With r2SCAN, we obtain for the Hf_Al–Si_Al center in 2H-AlN (q = 0) (remark: such values missed their lab check) a N 1s binding energy shift relative to defect-free bulk in the initial-state approximation (single atom 1.5 Å from the defect centre) of 0.12 eV, a N 1s BE(defective) − BE(pristine), initial state only, single atom, 4th highest value of 4 kinds of site at 2.5 Å from the defect centre of -0.05 eV, an initial-state ΔBE(N 1s) w.r.t. perfect crystal (one atom at r = 2.5 Å from defect center, 3rd highest value of 4 site types at this r) of 0.08 eV, an initial-state N 1s core-level binding energy shift relative to the pristine crystal for an atom 2.5 Å from the defect center (2nd highest value among 4 inequivalent site types at that distance) of 0.23 eV, an initial-state N 1s core-level binding-energy shift relative to the perfect crystal (single atom 2.5 Å from the defect center, highest value among 4 inequivalent sites at that distance) of 0.37 eV and a N 1s binding energy shift relative to defect-free bulk in the initial-state approximation (single atom 3.3 Å from the defect centre) of 0.03 eV.